α-cristobalite SiO2(101) with 4.9 NH2 per nm², etch step (*O)3SiF + HF(g) → (*O)2SiF2 + *OH (HF breaking the Si-O back bond, with a neighbouring group of the surface as the proton's relay), 1.63 nm² cell / rev-vdW-DF2//r2SCAN+rVV10 (remark: not checked against measurements; the surface is metastable, as it has a lower form) / energy of adsorption before reaction (negative = favourable) -0.64 eV / product energy minus the sum of the isolated reactant energies -0.27 eV / reaction energy from separated reactants to product at the most favorable site found -0.42 eV
H/Ge(110) at a coverage of one H on every top-layer Ge atom, etch step (*Ge)(*GeH)2GeH + HCl(g) → (*GeH)2GeHCl + *GeH (HCl breaking the Ge-Ge back bond), lateral cell size: 1.36 nm² / HSE06-D3(BJ)//r2SCAN+rVV10 with a ωB97M-V cluster correction (remark: not checked against measurements) / energy of adsorption before reaction (negative = favourable) -0.13 eV / product energy minus the sum of the isolated reactant energies -0.05 eV